Computed values

Calculations on tetragonal Cu$_{2}$MnSnSe$_{2}$S$_{2}$ [P-42$_{1}$m] (2/2 SL) with RPBE yield a magnetization M of 0.61 Bohr magnetons per atom.